{"compound": "indium zinc oxide (amorphous, 1 In per 1 Zn)", "system": "O atom (neighbours Zn at 1.96 Å (which has 4 O), Zn at 2.08 Å (4 O), In at 2.19 Å (6 O), In at 2.30 Å (4 O); 3.78 Å from the defect) at an O vacancy (charge +1; the missing O was bonded to 1 In and 2 Zn; nearest metals Zn at 1.8 Å, In at 2.0 Å, Zn at 2.3 Å, Zn at 3.4 Å and Zn at 3.5 Å)", "method": "LAK on r²SCAN geometries", "remark": "a learned potential made the glass; this form is never the stable one in HSE06", "net s spin on the atom (in its PAW sphere) [electrons]": 0.004, "net p spin on the atom (in its PAW sphere) [electrons]": 0.052}
{"compound": "amorphous multicomponent oxide with In, Ga and Zn cations in a mole ratio of 1:3:6", "system": "O atom (neighbours Zn at 1.86 Å (which has 4 O), Zn at 1.89 Å (3 O), Zn at 1.90 Å (4 O); 2.72 Å from the defect) at an O vacancy holding one H (charge 0; as H on metal; the missing O was bonded to 4 Zn; nearest metals Zn at 2.0 Å, Zn at 2.0 Å, Zn at 2.0 Å, Zn at 2.2 Å and Zn at 3.2 Å)", "method": "HSE06 on r²SCAN geometries", "remark": "a learned potential made the glass; it may ionize in a larger cell; this form is never the stable one in HSE06", "net s spin on the atom (in its PAW sphere) [electrons]": 0.004, "net p spin on the atom (in its PAW sphere) [electrons]": 0.044}
{"compound": "gallium zinc oxide (amorphous, 1 Ga per 1 Zn)", "system": "Zn atom (neighbours O at 1.94, 1.95, 2.05, 2.28 and 2.28 Å; nearest metal Zn at 2.76 Å; 4.37 Å from the defect) at an O vacancy (charge +1; the missing O was bonded to 2 Ga and 1 Zn; nearest metals Ga at 1.6 Å, Zn at 2.6 Å, Ga at 2.7 Å, Ga at 3.1 Å and Zn at 3.2 Å)", "method": "HSE06 on r²SCAN geometries", "remark": "a learned potential made the glass; this form is never the stable one in HSE06", "net s spin on the atom (in its PAW sphere) [electrons]": 0.003, "net p spin on the atom (in its PAW sphere) [electrons]": 0.002, "net d spin on the atom (in its PAW sphere) [electrons]": 0.001}
{"compound": "gallium zinc oxide (amorphous, 2 Ga per 1 Zn)", "system": "H atom (neighbours Zn at 1.68 Å (which has 3 O); nearest O at 2.55 and 2.87 Å) with the most spin in its sphere at interstitial H (charge 0; as H on metal; nearest metals Zn at 1.7 Å, Zn at 2.8 Å, Ga at 3.2 Å, Ga at 3.3 Å and Ga at 3.4 Å)", "method": "LAK on r²SCAN geometries", "remark": "a learned potential made the glass; this form is never the stable one in HSE06", "net s spin on the atom (in its PAW sphere) [electrons]": 0.251}
{"compound": "amorphous multicomponent oxide with In, Ga and Zn cations in a mole ratio of 3:1:2", "system": "Zn atom (neighbours O at 1.92, 2.00, 2.05 and 2.05 Å; H at 1.90 Å; nearest metal Ga at 3.00 Å; 1.9 Å from the defect) at interstitial H (charge 0; as H on metal; nearest metals Zn at 1.9 Å, In at 2.1 Å, In at 2.4 Å, Zn at 2.8 Å and In at 3.3 Å)", "method": "LAK on r²SCAN geometries", "remark": "a learned potential made the glass; the structure isn't a minimum in HSE06; this form is never the stable one in HSE06", "net s spin on the atom (in its PAW sphere) [electrons]": -0.007, "net p spin on the atom (in its PAW sphere) [electrons]": -0.009, "net d spin on the atom (in its PAW sphere) [electrons]": 0.059}
{"compound": "a-InGaZnO4 at a low density of 5.53 g/cm³", "system": "O atom (neighbours Ga at 1.89 Å (which has 4 O), Ga at 1.91 Å (3 O), In at 2.12 Å (5 O); 3.04 Å from the defect) at an O vacancy (charge +1; the missing O was bonded to 1 Ga and 2 Zn; nearest metals Ga at 1.6 Å, Zn at 1.9 Å, Ga at 3.0 Å, Zn at 3.2 Å and Ga at 3.7 Å)", "method": "HSE06 on r²SCAN geometries", "remark": "a learned potential made the glass; this form is never the stable one in HSE06", "net s spin on the atom (in its PAW sphere) [electrons]": 0.005, "net p spin on the atom (in its PAW sphere) [electrons]": 0.046}
{"compound": "amorphous In-Ga-Zn oxide (In:Ga:Zn = 1:3:2)", "system": "In atom (neighbours O at 2.13, 2.16, 2.17 and 2.37 Å; nearest metal Ga at 3.19 Å; 2.07 Å from the defect) with the most spin in its sphere at an O vacancy (charge +1; the missing O was bonded to 1 In and 2 Ga; nearest metals In at 2.1 Å, Ga at 2.1 Å, Ga at 2.8 Å, Ga at 3.2 Å and Ga at 3.3 Å)", "method": "r²SCAN", "remark": "a learned potential made the glass; it may ionize in a larger cell; this form is never the stable one in HSE06", "net s spin on the atom (in its PAW sphere) [electrons]": 0.151, "net p spin on the atom (in its PAW sphere) [electrons]": 0.045, "net d spin on the atom (in its PAW sphere) [electrons]": 0.002}
{"compound": "amorphous multicomponent oxide with In, Ga and Zn cations in a mole ratio of 3:1:1", "system": "In atom (neighbours O at 1.97, 2.04, 2.09 and 2.10 Å; nearest metal In at 3.06 Å; 2.56 Å from the defect) at an O vacancy (charge +1; the missing O was bonded to 4 In; nearest metals In at 2.1 Å, In at 2.2 Å, In at 2.6 Å, In at 2.6 Å and In at 3.7 Å)", "method": "r²SCAN", "remark": "a learned potential made the glass; it may ionize in a larger cell; this form is never the stable one in HSE06", "net s spin on the atom (in its PAW sphere) [electrons]": 0.004, "net p spin on the atom (in its PAW sphere) [electrons]": -0.001, "net d spin on the atom (in its PAW sphere) [electrons]": 0.000}
{"compound": "amorphous In-Zn oxide (In:Zn = 1:2)", "system": "O atom (neighbours Zn at 1.97 Å (which has 4 O), Zn at 2.02 Å (4 O), Zn at 2.03 Å (4 O), In at 2.10 Å (4 O); 3.08 Å from the defect) at an O vacancy (charge +1; the missing O was bonded to 1 In and 3 Zn; nearest metals Zn at 1.7 Å, In at 1.8 Å, Zn at 2.2 Å, Zn at 2.7 Å and In at 3.2 Å)", "method": "r²SCAN", "remark": "a learned potential made the glass; it may ionize in a larger cell; this form is never the stable one in HSE06", "net s spin on the atom (in its PAW sphere) [electrons]": 0.007, "net p spin on the atom (in its PAW sphere) [electrons]": 0.073}
{"compound": "amorphous Ga2O3", "system": "O atom (neighbours Ga at 1.85 Å (which has 4 O), Ga at 1.86 Å (4 O), Ga at 1.91 Å (3 O); 2.91 Å from the defect) at an O vacancy holding one H (charge 0; as H on metal; the missing O was bonded to 3 Ga; nearest metals Ga at 1.8 Å, Ga at 2.0 Å, Ga at 2.2 Å, Ga at 3.2 Å and Ga at 3.3 Å)", "method": "HSE06 on r²SCAN geometries", "remark": "a learned potential made the glass; this form is never the stable one in HSE06", "net s spin on the atom (in its PAW sphere) [electrons]": 0.011, "net p spin on the atom (in its PAW sphere) [electrons]": 0.037}
{"compound": "gallium zinc oxide (amorphous, 1 Ga per 2 Zn)", "system": "Ga atom (neighbours O at 1.82, 1.87 and 1.88 Å; nearest metal Zn at 2.85 Å; 1.79 Å from the defect) with the most spin in its sphere at an O vacancy (charge +1; the missing O was bonded to 1 Ga and 2 Zn; nearest metals Zn at 1.4 Å, Ga at 1.8 Å, Zn at 3.0 Å, Zn at 3.3 Å and Ga at 3.4 Å)", "method": "r²SCAN", "remark": "a learned potential made the glass; this form is never the stable one in HSE06", "net s spin on the atom (in its PAW sphere) [electrons]": 0.098, "net p spin on the atom (in its PAW sphere) [electrons]": 0.111, "net d spin on the atom (in its PAW sphere) [electrons]": 0.004}
{"compound": "amorphous multicomponent oxide with In, Ga and Zn cations in a mole ratio of 2:1:3", "system": "Zn atom (neighbours O at 1.96, 1.99, 2.01 and 2.04 Å; nearest metal Zn at 2.80 Å; 2.01 Å from the defect) at an O vacancy (charge +1; the missing O was bonded to 2 In and 2 Zn; nearest metals Zn at 2.0 Å, In at 2.0 Å, In at 2.4 Å, Zn at 2.8 Å and In at 3.4 Å)", "method": "LAK on r²SCAN geometries", "remark": "a learned potential made the glass; it may ionize in a larger cell; this form is never the stable one in HSE06", "net s spin on the atom (in its PAW sphere) [electrons]": 0.002, "net p spin on the atom (in its PAW sphere) [electrons]": 0.002, "net d spin on the atom (in its PAW sphere) [electrons]": 0.007}